[r²SCAN+rVV10 shifted to the HSE06 gap] Li3YI6 (C2): threshold energy for direct absorption of 1 per micrometer = 4.31 eV, calculated excess of the optical onset over the energy gap = 0.25 eV, threshold energy for direct absorption of 10 per micrometer = 4.45 eV, 589 nm absorption coefficient due to k-conserving transitions = 0.00 per μm, ideal solar cell efficiency η (thickness L = 0.5 μm, direct absorption) = 0.0 %